1. triclinic Cu4HfO4 [P-1, triclinic]: r2SCAN calculated density 7.48 g cm⁻³, energy relative to the most stable decomposition products 96 meV atom⁻¹, cohesive energy per atom 5.21 eV per atom
2. trigonal CaZnS2 [P3m1, trigonal]: r2SCAN calculated density 3.20 g cm⁻³, energy relative to the most stable decomposition products 166 meV atom⁻¹, cohesive energy per atom 3.92 eV per atom
3. orthorhombic Pd4Si3 [Pnma, orthorhombic], spin-paired calculation: r2SCAN calculated density 8.07 g cm⁻³, cohesive energy per atom 4.86 eV per atom, density of states at the Fermi level 0.234 per eV per atom
4. cubic Be4SiP4 [P-43m, cubic]: r2SCAN calculated density 2.37 g cm⁻³, energy relative to the most stable decomposition products 133 meV atom⁻¹, cohesive energy per atom 3.96 eV per atom, density of states at the Fermi level 0.04 per eV per atom
5. Al2HfSe5 [P3m1]: r²SCAN+rVV10 calculated density 5.48 g cm⁻³, energy relative to the most stable decomposition products 15 meV atom⁻¹, cohesive energy per atom 4.65 eV per atom, density of states at the Fermi level 0.03 per eV per atom
6. tetragonal Mg2NiRh5Si2 [P4/mbm, tetragonal]: PBEsol calculated density 7.98 g cm⁻³, energy relative to the most stable decomposition products 141 meV atom⁻¹, density of states at the Fermi level 0.82 per eV per atom
7. orthorhombic Mg3ZrO5 [Pca21, orthorhombic]: r2SCAN calculated density 4.28 g cm⁻³, energy relative to the most stable decomposition products 52 meV atom⁻¹, cohesive energy per atom 5.96 eV per atom
8. monoclinic Nb2SiO5 [C2/c, monoclinic]: r2SCAN calculated density 5.09 g cm⁻³, energy relative to the most stable decomposition products 59 meV atom⁻¹, cohesive energy per atom 6.66 eV per atom